Q: What does r2SCAN+rVV10 give for the reaction P-O + H2 → P-H + H-O of one molecule with one P-O bond in BPSG oxide with atomic ratios B/Si = 3/14 and P/Si = 2/14 (simulation cell Si$_{28}$B$_6$P$_4$O$_{75}$) (at one 1.58 Å bond picked for a low transition state, with the attacked P bonded to 4 O, and the leaving O to 1 P and 1 Si at an angle of 122° to the bond, in the product) (remark: the glass is a bond-switching model)?
A: The P–O distance for the scissile bond (attacked to departing atom) is 3.03 angstrom, the separation between the P under attack and the incoming molecule's attacking H is 1.39 angstrom, the d(H_attacking–H_transferred) is 2.37 angstrom and the internuclear distance r from the migrating H to the leaving-group O is 0.99 angstrom.

Task: estimate the r2SCAN+rVV10 result for the reaction P-O + HCl → P-Cl + H-O of one molecule with one P-O bond in PSG with a 1:8 P:Si atomic ratio (modeled as Si$_{32}$P$_4$O$_{74}$) (in the product state for a representative 1.57 Å P–O bond, attacked P coordinated by 4 O, leaving O by 1 P and 1 Si at 134° to the bond) (remark: the glass is a bond-switching model).
Answer: P–O distance for the scissile bond (attacked to departing atom) 3.20 angstrom, distance of the molecule's chlorine atom from the attacked phosphorus atom 1.97 angstrom, Cl–H distance (Cl from the molecule, H the transferred atom) 3.79 angstrom and internuclear distance r from the migrating H to the leaving-group O 0.97 angstrom